With DFT (r2SCAN), we obtain for Mg2BiSe [R-3m] a T_vis of a 10 nm film of 45 %. With r²SCAN+rVV10, we obtain for YCBr [C2/m] a T_vis of a 10 nm film of 83 %. Calculations on SrNi3 [R-3m] with DFT (r2SCAN) yield a T_vis of a 10 nm film of 32 %. With DFT (r2SCAN), we obtain for CaCo2N2 [I4/mcm] a T_vis of a 10 nm film of 38 %. With DFT (r2SCAN), we obtain for CaPtAs [P-6m2] a T_vis of a 10 nm film of 47 %. With DFT (r2SCAN), we obtain for GaAlO2 [R-3m] a T_vis of a 10 nm film of 41 %. Calculations on HfNTe [Pmmn] with r²SCAN+rVV10 yield a T_vis of a 10 nm film of 76 %. With DFT (r2SCAN), we obtain for BaPtP [P-6m2] a T_vis of a 10 nm film of 46 %. With DFT (r2SCAN), we obtain for DySe2 [P4/nmm] a T_vis of a 10 nm film of 68 %. With DFT (r2SCAN), we obtain for Hg3PF6 [P-31m] a T_vis of a 10 nm film of 76 %. With DFT (r2SCAN), we obtain for TiSnSe2 [R-3m] a T_vis of a 10 nm film of 36 %. With r²SCAN+rVV10, we obtain for Ta3NbS8 [R-3m] a T_vis of a 10 nm film of 54 %. With r²SCAN+rVV10, we obtain for NaTeI4 [I-4m2] a T_vis of a 10 nm film of 59 %. With DFT (r2SCAN), we obtain for LaCu2As2O4Te2 [C2/m] a T_vis of a 10 nm film of 56 %. With DFT (r2SCAN), we obtain for CaAu2 [P6/mmm] a T_vis of a 10 nm film of 42 %. With DFT (r2SCAN), we obtain for Mg2SbN [R-3m] a T_vis of a 10 nm film of 41 %. With r²SCAN+rVV10, we obtain for Sr2Au2Bi [P4/mbm] a T_vis of a 10 nm film of 41 %. Calculations on Pt2InSb [P-6m2] with DFT (r2SCAN) yield a T_vis of a 10 nm film of 28 %. Calculations on BaSrCu2Ge2 [P-3m1] with DFT (r2SCAN) yield a T_vis of a 10 nm film of 43 %. With DFT (r2SCAN), we obtain for Mg2Pt2In [Immm] a T_vis of a 10 nm film of 48 %. Calculations on Y2CBi [P63/mmc] with DFT (r2SCAN) yield a T_vis of a 10 nm film of 31 %. Calculations on AgCuSn2Se4 [Fmm2] with r²SCAN+rVV10 yield a T_vis of a 10 nm film of 52 %. Calculations on BaAuGe [P63/mmc] with DFT (r2SCAN) yield a T_vis of a 10 nm film of 36 %. With DFT (r2SCAN), we obtain for SrPtAs [P63/mmc] a T_vis of a 10 nm film of 50 %.